First-principles data

compound, symmetry, theory, incompressibility [GPa]
LuHfZr2N4, P2/m, PBEsol, 253
NiTa2F12, P-1, rVV10, 23
Ba2Li2STeF2, P4mm, PET-MAD-S 1.6 (machine-learned potential), 42
SrPdF6, R-3, LDA, 50